Simulation summary

When Ca3MgAg (P21/m) is calculated with r2SCAN, the Ag–Ag nearest-neighbor distance is 2.86 Å, the nearest-neighbour Ca–Ag distance is 3.02 Å and the nearest-neighbour Ca–Mg distance is 3.36 Å.

We ran r2SCAN+rVV10 on barium palladium indium antimonide (Ba₂Pd₃InSb₄) (P-4m2, tetragonal) and found that its nearest-neighbour Pd–Sb distance is 2.68 Å, its nearest-neighbour In–Sb distance is 2.88 Å and its nearest-neighbour Ba–Sb distance is 3.60 Å.

When ruthenium aluminum silicide (RuAlSi) (P-1, triclinic) is calculated with r2SCAN, the nearest-neighbour Ru–Si distance is 2.49 Å and the nearest-neighbour Al–Si distance is 2.51 Å.

We ran r2SCAN+rVV10 on La₂OSe₂ (Pnma, orthorhombic) and found that its nearest-neighbour La–O distance is 2.37 Å and its nearest-neighbour La–Se distance is 2.97 Å.

We ran r2SCAN+U+rVV10 on CsNiBr4 (C2/m) and found that its nearest-neighbour Ni–Br distance is 2.38 Å and its nearest-neighbour Cs–Br distance is 3.52 Å.

When BaCu2SiSe3S (P1) is calculated with r2SCAN+rVV10, the nearest-neighbour Si–S distance is 2.13 Å, the nearest-neighbour Cu–S distance is 2.25 Å, the nearest-neighbour Si–Se distance is 2.29 Å, the nearest-neighbour Cu–Se distance is 2.33 Å and the nearest-neighbour Ba–S distance is 3.26 Å.

When Mg2HfFeRh4 (P4/mmm) is calculated with r2SCAN, the nearest-neighbour Fe–Rh distance is 2.65 Å, the nearest-neighbour Mg–Rh distance is 2.65 Å and the nearest-neighbour Hf–Rh distance is 2.72 Å.

We ran r2SCAN+rVV10 on rubidium bismuth plutonium selenide (Rb₄BiPu₃Se₈) (R-3m, rhombohedral) and found that its nearest-neighbour Pu–Se distance is 2.94 Å, its nearest-neighbour Bi–Se distance is 2.97 Å and its nearest-neighbour Rb–Se distance is 3.41 Å.

When lanthanum platinum aluminum germanide (La₂PtAl₆Ge₄) (R-3m, rhombohedral) is calculated with r2SCAN, the nearest-neighbour Pt–Al distance is 2.51 Å, the nearest-neighbour Al–Ge distance is 2.54 Å and the nearest-neighbour La–Ge distance is 3.07 Å.

We ran r2SCAN on intermetallic TiNi₄Au (F-43m, cubic) and found that its Ni–Ni nearest-neighbor distance is 2.35 Å, its nearest-neighbour Ni–Au distance is 2.76 Å and its nearest-neighbour Ti–Ni distance is 2.76 Å.

We ran r2SCAN on NaCeClF₄ (C2/m, monoclinic) and found that its nearest-neighbour Ce–F distance is 2.10 Å, its nearest-neighbour Na–F distance is 2.19 Å and its nearest-neighbour Ce–Cl distance is 2.69 Å.

We ran r2SCAN on intermetallic Ca₂Pt₃Ga (R-3m, rhombohedral) and found that its nearest-neighbour Pt–Ga distance is 2.61 Å and its nearest-neighbour Ca–Pt distance is 3.03 Å.